1. adsorbed CCHCHC on Ru(10-11): rev-vdW-DF2 (remark: this method missed its lab check) formation energy (reference species: CH4(g), H2(g)) 2.81 eV
2. interstitial O in amorphous InGaZnO4 of low density (4.75 g/cm³), at a site where it rests at charge 0 as a peroxide ion, with O bonded to In at 2.17 Å, In at 2.25 Å, and O bonded to Zn at 2.09 Å, In at 2.16 Å, Fermi level at the conduction band minimum, against ½O2: DD-PBE0 (remark: a learned potential made the glass; not checked against measurements, and a related check on crystals missed; a single hole may be bound too weakly; one site in one model; includes a lasting rearrangement of the glass) E^f (q = -1) -0.56 eV
3. Rh(CH3CH(CH2)CH3)F3(ads) on RhAl(110) (Al/Rh termination): RPBE//rev-vdW-DF2 (remark: the same calculation in rev-vdW-DF2 missed its lab check) reaction energy to form it from solid rhodium and gaseous CH4, HF and H2 2.99 eV
4. adsorbed RhH(PF3) on Rh(111): rev-vdW-DF2 (remark: this method missed its lab check; a ligand is bound by another atom than usual) reaction energy to form it from solid rhodium and gaseous HF, PH3 and H2 -2.29 eV
5. cyclo[CCHCHCHCH] adsorbed on Mo(111): RPBE//rev-vdW-DF2 (remark: the same calculation in rev-vdW-DF2 missed its lab check) formation energy (reference species: CH4(g), H2(g)) 5.73 eV
6. CH2CHCH on the Al/Ni-terminated (110) surface of NiAl: rev-vdW-DF2 (remark: this method missed its lab check) formation energy (reference species: CH4(g), H2(g)) 3.38 eV
7. oxygen interstitial (O_i) in a-In-Ga-Zn-O with In:Ga:Zn = 3:2:1, peroxo site, q = 0 geometry: d(O–Ga) = 1.86 Å, d(O–In) = 2.18 Å, d(O′–Ga) = 2.16 Å, d(O′–In) = 2.17 Å, EF = EC, vs. ½O2: HSE06 (relaxed in HSE06) (remark: a learned potential made the glass; not checked against measurements, and a related check on crystals missed; one site in one model) E^f (q = 0) 0.58 eV, E^f (q = -2) -0.62 eV
8. CCCC on the Ni/Si-terminated (111) surface of NiSi: r2SCAN+rVV10//rev-vdW-DF2 (remark: the same calculation in rev-vdW-DF2 missed its lab check) formation energy (reference species: CH4(g), H2(g)) 7.87 eV
9. F on O's site in amorphous Ga-Zn oxide (Ga:Zn = 1:2), at an O site originally bonded to Ga at 1.82 Å, Zn at 1.92 Å, Zn at 1.99 Å, Fermi level at the conduction band minimum, against ½F2 and ½O2: r²SCAN (remark: a learned potential made the glass; not checked against measurements; one site in one model) E^f (q = +1) -0.86 eV
10. interstitial H near the interface of SiO2 on the polar faces of GaN, 3.9 Å into the amorphous SiO2 from interface 2, the N face, (000-1), of GaN against SiO2, bonded to 1 O at charge +1, bonded to 1 Ga at charge -1, Fermi level at the VBM of GaN, against H2 molecules: HISS (remark: one site in one model; not checked against measurements) defect formation energy E_f for q = +1 -3.33 eV
11. SiCl2OC(CH3)(CHC(CH3)(O)) on the Si-terminated IrSi(011) surface (b < a < c): RPBE//rev-vdW-DF2 (remark: the same calculation in rev-vdW-DF2 missed its lab check; some starts fell apart, so it may be short-lived) formation energy referenced to gas-phase CH4, H2O, SiH4, HCl and H2 3.59 eV
12. interstitial O near the a-Al2O3/a-InGaZnO4 interface, 2.3 Å inside a-InGaZnO4 from interface 1, coordinated by 2 O (q = +2) or by 2 Ga and 1 Zn (q = -2), EF = EV of a-InGaZnO4, O2 molecule reference: HISS (remark: one site in one model; includes a wider rearrangement of the stack; the defect moves or rebonds away from this site; not converged with the cell's size; not checked against measurements) defect formation energy E_f for q = -2 4.90 eV
13. O at an interstitial site in amorphous Ga-Zn oxide (Ga:Zn = 5:1 at. ratio), at a site where it rests at charge 0 as a peroxide ion, with O bonded to Ga at 1.94 Å, Ga at 2.27 Å, and O bonded to Ga at 1.92 Å, Zn at 2.25 Å, Ga at 2.32 Å, Fermi level at the conduction band minimum, against ½O2: DD-PBE0 (remark: a learned potential made the glass; not checked against measurements, and a related check on crystals missed; one site in one model) E^f (q = 0) 1.42 eV, E^f (q = -2) -3.46 eV
14. one N atom replacing one O atom in amorphous In-Zn oxide (In:Zn atomic ratio 1:2), O site with bond lengths of 1.95, 2.03 Å (O–Zn) and 2.12, 2.51 Å (O–In) before defect formation, εF at the CBM, μ = ½E(N2) and ½E(O2): HSE06 (relaxed in HSE06) (remark: a learned potential made the glass; not checked against measurements, and a related check on crystals missed; one site in one model) E^f (q = 0) 4.65 eV, E^f (q = -1) 4.21 eV
15. adsorbed CHCHCCH on Ir(211): optB88-vdW//rev-vdW-DF2 (remark: the same calculation in rev-vdW-DF2 missed its lab check) formation energy (reference species: CH4(g), H2(g)) 3.43 eV
16. cyclo-CH(O)CHCHCHCH adsorbed on Co(0001): RPBE//rev-vdW-DF2 (remark: the same calculation in rev-vdW-DF2 missed its lab check) formation energy relative to H2O(g), CH4(g) and H2(g) 7.50 eV
17. CH2OH adsorbate on the Si termination of hexagonal MoSi2(10-11): rev-vdW-DF2 (remark: this method missed its lab check; the surface itself rearranges) formation energy relative to CH4(g), H2O(g) and H2(g) 0.79 eV